- monoclinic HfO2 (No. 14), niobium–calcium defect pair (NbHf–CaHf), charge 0, spin 1/2, about C1 symmetry, nucleus: Nb with 7 O at 1.86 to 2.32 Å, part of the defect, 3.73 Å from the atom with the most spin: DFT-HSE06 (remark: transition-metal guests' couplings missed their lab check; this charge is never the stable one) isotropic HFCC of niobium-93 -0.81 MHz, axial part (A∥ − A_iso)/2 of the niobium-93 hyperfine tensor -0.23 MHz
- wurtzite GaN (P63mc), Nb on Ga's site, charge +1, spin 1/2, about C1 symmetry, nucleus: Nb with 4 N at 1.98 to 2.05 Å, part of the defect and with the most spin: DD-PBE0 on HSE06 geometries (remark: transition-metal guests' couplings missed their lab check; much of the isotropic part may be the PAW potential's error; the PAW potential put a test molecule's isotropic part far off; the orbital term is left out, and may be large) isotropic HFCC of niobium-93 -166 MHz